DFT results

Fe4NiGa2 in R-3m by HSE => N(E) within ~0.4 eV of EF 0.430 states/eV per atom, spin polarization near EF -46.41 %, highest spin moment of any atom 2.962 μB
Pb₄SnS₄Te in R3m, No. 160 by r²SCAN => a 4.283 Å, lattice constant c 52.33 Å, calculated density 7.212 g cm⁻³, average nearest-neighbor distance 2.996 Å, smallest interatomic separation 2.925 Å